- amorphous Al2O3 with 7.2 F per nm², ligand transfer F* + NbCl5 → Cl* + NbFCl4, which hands Cl to a top Al atom (originally bonded to 2 O and 2 F), 1.11 nm² cell: r2SCAN+rVV10 (remark: one patch of a glass that a learned potential made; the surface is metastable, as it has a lower form) change in zero-point energy from the adsorbed state to the transition state -0.01 eV, zero-point vibrational energy correction to the TS energy, with separated reactants as the zero of energy 0.02 eV, zero-point correction to the adsorption energy before reaction 0.03 eV, ZPE(separated products) − ZPE(separated reactants) -0.01 eV
- SiO<sub>2</sub>(101) surface (α-cristobalite) bearing 4.9 OH/nm² as single silanols, reaction O-Ni(C5H5)* + H2 → O-NiH* + CpH (co-reactant's ligand exchange; following O-H* + NiCp2 → O-Ni(C5H5)* + CpH; the grafted Ni is bonded to one O of the surface), surface supercell of 1.63 nm²: r2SCAN+rVV10 ΔE<sub>ZPE</sub> of the intrinsic activation barrier (adsorbed state → TS) 0.07 eV, ZPE correction to the apparent activation barrier, measured from the separated reactants 0.13 eV, zero-point energy correction to the adsorption energy before reaction 0.06 eV, ZPE contribution to the overall reaction energy, with reactants and products both at infinite separation 0.13 eV
- InGaZnO<sub>4</sub> (amorphous, bare surface), reaction ZrCl4 → ZrCl3* + Cl* (dissociative adsorption), simulation cell of area 1.16 nm²: r2SCAN+rVV10 (remark: one patch of a glass that a learned potential made) ΔZPE‡ relative to the adsorbed pre-reaction complex 0.00 eV, ZPE(TS) − ZPE(separated reactants) 0.04 eV, zero-point energy correction to the adsorption energy before reaction 0.04 eV, ZPE(product) − ZPE(separated reactants) 0.04 eV
- β-Si3N4(0001) with 6.0 NH2 and 6.0 NH per nm², etch step (*N)2(*NH)Sn(NH2) + HCl(g) → (*N)2(*NH)SnCl + NH3(g) (HCl replacing NH2; Sn in place of the reacting Si atom), 1.50 nm² cell: r2SCAN+rVV10 (remark: the saddle covers only a later part of the step) zero-point correction to the activation barrier (from the start of the path) -0.05 eV, change in zero-point energy from the separated reactants to the transition state 0.17 eV
- Pt(111) surface, no adsorbates or surface termination groups, reaction Et* → CH2=CH2* + H* (ligand's decomposition on a metal; following C2H6 → Et* + H), surface supercell of 1.07 nm²: r2SCAN+rVV10 (remark: its electronic state is in doubt) change in activation barrier due to zero-point energy -0.13 eV, zero-point correction to ΔE<sub>rxn</sub> -0.14 eV
- otherwise clean germanium (001)-(2×1) surface, reaction SiH2CH3* → SiH(CH3)* + H* (decomposition of an adsorbed fragment; the group's H moves to a surface Ge atom that is bonded to its site, and its Si atom bonds to a surface Ge atom that is bonded to its site) at neighbouring atoms of two dimers in one row (Ge-SiH2CH3 and Ge-H), surface supercell of 2.56 nm²: r2SCAN+rVV10 (remark: the reference surface relaxed to a lower form) change in activation barrier due to zero-point energy -0.06 eV
- (010) facet of YF<sub>3</sub>, ligand transfer F* + HCl → Cl* + HF, which hands Cl to a top Y atom (originally bonded to 8 F), cell area 1.66 nm²: r2SCAN+rVV10 change in zero-point energy from the adsorbed state to the transition state 0.00 eV, zero-point vibrational energy correction to the TS energy, with separated reactants as the zero of energy 0.06 eV, zero-point correction to the adsorption energy before reaction 0.06 eV, ZPE(separated products) − ZPE(separated reactants) 0.05 eV
- otherwise uncovered (110) surface of GaSb, reaction C2H5* → H* + C2H4(g) (β-hydride elimination; the group's β H atom goes to a surface Sb atom that is three or more bonds from its site) at two bonded surface atoms (Ga-C2H5 and bare Sb), surface supercell of 1.58 nm²: r2SCAN+rVV10 change in activation barrier due to zero-point energy -0.20 eV, difference in zero-point energy between the separated products and the reactant state (products minus reactant) -0.19 eV